Computed values

- LaPt5 (P6/mmm, no. 191), r2SCAN structure: LAK + Boltzmann transport with a constant mean free path (remark: the same calculation in r2SCAN missed its lab check; so anisotropic that a polycrystal's value can lie far from the mean) ordinary weak-field Hall coefficient at 295 K (negative if electron-like) (field along a) 0.130 ×10⁻¹⁰ m³/C, ordinary weak-field Hall coefficient at 295 K (negative if electron-like) (field along c) 3.07 ×10⁻¹⁰ m³/C, ordinary weak-field Hall coefficient at 295 K (negative if electron-like) (averaged over directions) 1.11 ×10⁻¹⁰ m³/C
- Li2AgAl (F-43m, no. 216): RPBE + Boltzmann transport with electron-phonon scattering (remark: the same calculation in r2SCAN missed its lab check on Hall coefficients for a constant mean free path) ordinary weak-field Hall coefficient at 295 K (negative if electron-like) 1.09 ×10⁻¹⁰ m³/C, phonon-limited Hall mobility at 295 K 15 cm²/(V s)
- NiAsSe (P213), r2SCAN structure: PBEsol + Boltzmann transport with a constant mean free path (remark: the same calculation in r2SCAN missed its lab check; the mean Hall coefficient's sign depends on the scattering that is assumed) ordinary weak-field Hall coefficient at 295 K (negative if electron-like) 0.969 ×10⁻¹⁰ m³/C
- maldonite (Au2Bi), r2SCAN structure: LAK + Boltzmann transport with a constant mean free path (remark: the same calculation in r2SCAN missed its lab check) ordinary weak-field Hall coefficient at 295 K (negative if electron-like) 0.429 ×10⁻¹⁰ m³/C
- HfAg (P4/nmm, no. 129), r2SCAN structure: PBEsol + Boltzmann transport with a constant mean free path (remark: the same calculation in r2SCAN missed its lab check; a component's sign depends on the scattering that is assumed) ordinary weak-field Hall coefficient at 295 K (negative if electron-like) (field along a) 1.58 ×10⁻¹⁰ m³/C, ordinary weak-field Hall coefficient at 295 K (negative if electron-like) (field along c) -0.244 ×10⁻¹⁰ m³/C, ordinary weak-field Hall coefficient at 295 K (negative if electron-like) (averaged over directions) 0.975 ×10⁻¹⁰ m³/C
- LaCuSb2 (P4/nmm, no. 129), r2SCAN structure: HSE06 + Boltzmann transport with a constant mean free path (remark: the same calculation in r2SCAN missed its lab check; without dispersion, so weakly bound layers or chains may lie too far apart; the mean Hall coefficient's sign depends on the scattering that is assumed; so anisotropic that a polycrystal's value can lie far from the mean) ordinary weak-field Hall coefficient at 295 K (negative if electron-like) (field along a) 10.0 ×10⁻¹⁰ m³/C, ordinary weak-field Hall coefficient at 295 K (negative if electron-like) (field along c) 6.57 ×10⁻¹⁰ m³/C, ordinary weak-field Hall coefficient at 295 K (negative if electron-like) (averaged over directions) 8.88 ×10⁻¹⁰ m³/C
- ZrPtSi (Pnma, no. 62), r2SCAN structure, axes b < a < c: PBEsol + Boltzmann transport with a constant relaxation time (remark: the same calculation in r2SCAN missed its lab check on Hall coefficients for a constant mean free path; the mean Hall coefficient's sign depends on the scattering that is assumed) ordinary weak-field Hall coefficient at 295 K (negative if electron-like) (field along a) -153 ×10⁻¹⁰ m³/C, ordinary weak-field Hall coefficient at 295 K (negative if electron-like) (field along b) 34.5 ×10⁻¹⁰ m³/C, ordinary weak-field Hall coefficient at 295 K (negative if electron-like) (field along c) 20.6 ×10⁻¹⁰ m³/C, ordinary weak-field Hall coefficient at 295 K (negative if electron-like) (averaged over directions) -32.7 ×10⁻¹⁰ m³/C
- BaTaSe3 (P6_3/mmc, no. 194), r2SCAN structure: LAK + Boltzmann transport with a constant mean free path (remark: the same calculation in r2SCAN missed its lab check; without dispersion, so weakly bound layers or chains may lie too far apart; so anisotropic that a polycrystal's value can lie far from the mean) ordinary weak-field Hall coefficient at 295 K (negative if electron-like) (field along a) -9.45 ×10⁻¹⁰ m³/C, ordinary weak-field Hall coefficient at 295 K (negative if electron-like) (field along c) -75.3 ×10⁻¹⁰ m³/C, ordinary weak-field Hall coefficient at 295 K (negative if electron-like) (averaged over directions) -31.4 ×10⁻¹⁰ m³/C
- C14 Laves phase CaCd2, r2SCAN structure: LAK + Boltzmann transport with a constant relaxation time (remark: the same calculation in r2SCAN missed its lab check on Hall coefficients for a constant mean free path) ordinary weak-field Hall coefficient at 295 K (negative if electron-like) (field along a) 9.93 ×10⁻¹⁰ m³/C, ordinary weak-field Hall coefficient at 295 K (negative if electron-like) (field along c) 3.10 ×10⁻¹⁰ m³/C, ordinary weak-field Hall coefficient at 295 K (negative if electron-like) (averaged over directions) 7.65 ×10⁻¹⁰ m³/C
- LaCu4P3 (P4/nmm, no. 129), r2SCAN structure: r2SCAN+SOC + Boltzmann transport with a constant mean free path (remark: the same calculation in r2SCAN missed its lab check; a component's sign depends on the scattering that is assumed) ordinary weak-field Hall coefficient at 295 K (negative if electron-like) (field along a) 15.9 ×10⁻¹⁰ m³/C, ordinary weak-field Hall coefficient at 295 K (negative if electron-like) (field along c) 2.94 ×10⁻¹⁰ m³/C, ordinary weak-field Hall coefficient at 295 K (negative if electron-like) (averaged over directions) 11.6 ×10⁻¹⁰ m³/C
- BaAlGe (P-6m2, no. 187), r2SCAN structure: LAK + Boltzmann transport with a constant mean free path (remark: the same calculation in r2SCAN missed its lab check; the lattice has imaginary phonons at 295 K in one or more functionals; so anisotropic that a polycrystal's value can lie far from the mean) ordinary weak-field Hall coefficient at 295 K (negative if electron-like) (field along a) 3.50 ×10⁻¹⁰ m³/C, ordinary weak-field Hall coefficient at 295 K (negative if electron-like) (field along c) -3.09 ×10⁻¹⁰ m³/C, ordinary weak-field Hall coefficient at 295 K (negative if electron-like) (averaged over directions) 1.30 ×10⁻¹⁰ m³/C
- C14 Laves phase KNa2, r2SCAN structure: LAK + Boltzmann transport with a constant relaxation time (remark: the same calculation in r2SCAN missed its lab check on Hall coefficients for a constant mean free path; a lower, magnetic state may exist) ordinary weak-field Hall coefficient at 295 K (negative if electron-like) (field along a) -3.35 ×10⁻¹⁰ m³/C, ordinary weak-field Hall coefficient at 295 K (negative if electron-like) (field along c) -2.22 ×10⁻¹⁰ m³/C, ordinary weak-field Hall coefficient at 295 K (negative if electron-like) (averaged over directions) -2.98 ×10⁻¹⁰ m³/C